DFT results

HSE gives BaSrWO5 (Pnma, no. 62) a theoretical least direct gap of 4.30 eV.

r²SCAN predicts that ordered Mg0.2Zn0.8Al2O4 (R3m, no. 160) has an energy of formation of -2.93 eV/atom.